Compound, Case, Functional, Remark, Result
gas-phase conversion of SiBr4 to SiBr3OC(CH3)(O) via protonolysis by CH3C(O)OH with release of HBr, -, ωB97M-V//ωB97X-D3(BJ), -, Eckart tunneling coefficient of the highest-lying transition state at 100 °C 1; Eckart tunneling coefficient of the highest-lying transition state at 200 °C 1; Eckart tunneling coefficient of the highest-lying transition state at 300 °C 1; Eckart tunneling coefficient of the highest-lying transition state at 400 °C 1
amorphous Ga-Zn oxide (Ga:Zn = 1:1), "O atom (bonded to 2 Ga and 1 Zn at 1.83 to 1.95 Å) (the lower in coupling of 2 such), defect-free, quenched sample 3", r2SCAN with semicore states, such values missed their lab check; a learned potential made the glass, ¹⁷O quadrupolar coupling constant C_Q 4.00 MHz
bare (111) facet of bixbyite-structured In2O3, "ligand transfer O* + BBr3 → O-BBr2* + Br*, which hands Br to a top In atom (originally bonded to 5 O), 1.78 nm² slab cell", HSE06-D3(BJ)//r2SCAN+rVV10, not checked against measurements; includes a rearrangement of the surface; the ligand ends on another atom, ΔE from the separated reactants to the product -2.12 eV
a-In–Ga–Zn–O with cation ratio In:Ga:Zn = 2:1:2, "In atom (bonded to 6 O at 2.12 to 2.33 Å), defect-free, melt-quenched sample 5", LAK on r2SCAN geometries, "such values missed their lab check, which had only other elements; a learned potential made the glass", indium-115 quadrupolar coupling C_Q -196 MHz